First-principles data

Formula & Space group & System & Method & Remark & Result \\
\hline
NaInCl$_{4}$ & I$\bar{4}$ & - & DFT-HSE06 & doubtful: it relaxed to a cell whose proportions differ from the given one's by over 8% & lowest optical phonon at the zone centre (negative if imaginary) 36.38 cm⁻¹ \\
BaCdF4 & Cmc21 & - & DFT-r2SCAN & - & lowest optical phonon at the zone centre (negative if imaginary) 60.06 cm⁻¹; mean electronic relative permittivity 2.375; long-wavelength refractive index (mean over directions) 1.541 \\
SrMgS2O8 & R-3 & -1.5% biaxial strain in the (0001) plane & DFT-PBEsol & - & lowest optical phonon at the zone centre (negative if imaginary) 93.02 cm⁻¹ \\
Ti$_{3}$S$_{2}$Se$_{4}$ & P3m1 & biaxially strained by +1% in the (0001) plane, cell otherwise fixed & rVV10 & - & lowest optical phonon at the zone centre (negative if imaginary) 23.61 cm⁻¹ \\